compound  symmetry  case  method  result
TaRuAs  F-43m  Ta vacancy, in the growth that favours it most  r2SCAN with HSE06 band edges  formation energy E$_{f}$ of the defect with charge +3 for a Fermi level at the top of the valence band 1.92 eV; formation energy E$_{f}$ of the defect with charge +2 for a Fermi level at the top of the valence band 1.43 eV; formation energy E$_{f}$ of the defect with charge +1 for a Fermi level at the top of the valence band 1.07 eV; formation energy E$_{f}$ of the defect with charge 0 for a Fermi level at the top of the valence band 1.94 eV; formation energy E$_{f}$ of the defect with charge -1 for a Fermi level at the top of the valence band 2.86 eV; formation energy E$_{f}$ of the defect with charge -2 for a Fermi level at the top of the valence band 3.81 eV
BaNb$_{4}$O$_{11}$ (10-10) surface  P6$_{3}$22, No. 182  terminated by half a plane of Nb$_{2}$O$_{2}$, with 2 O and 2 O beneath, from the bulk band edges  r2SCAN  IP 8.41 eV